MS1 run on tetragonal SrPbBr2Cl2 (P-4m2, No. 115) (remark: doubtful: the cell and its end members may not have kept one structure) finished: mixing energy relative to SrPbCl4 and SrPbBr4 in the P4/mmm structure = 5.590 meV per atom
LDA (VWN) run on orthorhombic SrPbBr3Cl (Pmm2, No. 25) (remark: doubtful: it includes the strain energy of another functional's geometry) finished: mixing energy relative to SrPbCl4 and SrPbBr4 in the P4/mmm structure = 9.553 meV per atom